compound  symmetry  method  electron effective mass [m0]
Rb2NaAgTiS4  #21  DFT (PBEsol)  1.29